Computed values

TiZrW2N4 (titanium zirconium tungsten nitride) [Amm2, no. 38] by DFT (PBEsol) (remark: doubtful) → λe-ph 0.111, electron mean free path (EMFP) at 300 K 16.29 nm
PbCdSnS3 (lead cadmium tin sulfide) [P3m1, no. 156], +1.5% biaxial strain in the (0001) plane by DFT (LDA) → E_strain 2.935 meV/atom, average in-plane stress (σxx + σyy)/2 (tensile > 0) 1.439 GPa
Y2NBi [P4/nmm, no. 129], +2% biaxial strain in the (110) plane by PET-OMAD-S (machine-learned potential) (remark: without LO-TO splitting) → top zone-centre optical mode 492 1/cm
MnCr2CuN (manganese chromium copper nitride) [P4/mmm, no. 123] by MACE-MPA-0 (machine-learned potential) → lowest optical phonon frequency at Γ (imaginary shown as negative) 123.8 1/cm
K3Cd2Cl7 (potassium cadmium chloride) [I4/mmm, no. 139] by SevenNet-0 (machine-learned potential) → cell volume per atom 30.2 Å³ per atom
NbNiGe (niobium nickel germanide) [P4/nmm, no. 129] by DFT (PBEsol) → K0 205 GPa
InBP2 [R3m], +2.4% uniaxial strain along [1-100] by HSE12s → calculated band-gap energy 0.50 eV
Ga5InP3Sb3 [P3m1, no. 156] by r²SCAN+SOC → formation enthalpy -0.24 eV/atom
La3N2S [C2/m] by MACE-MPA-0 (machine-learned potential) → cell volume per atom 20.8 Å³ per atom
L12 Pd3Ti, -0.75% biaxial strain in the (111) plane by hybrid DFT (HSE06) (remark: without LO-TO splitting) → top zone-centre optical mode 230 1/cm
NbAlPbSrO6 [F-43m, no. 216] by DFT (LDA) (remark: doubtful: the cell and its end members may not have kept one structure) → mixing energy relative to Sr2AlNbO6 and Pb2AlNbO6 in the Fm-3m structure -0.729 meV/atom
MgPb2SSe2 [P3m1] by DFT (PBEsol) (remark: doubtful: the gap is so narrow that the bands may be inverted) → average electron effective mass 0.23 m₀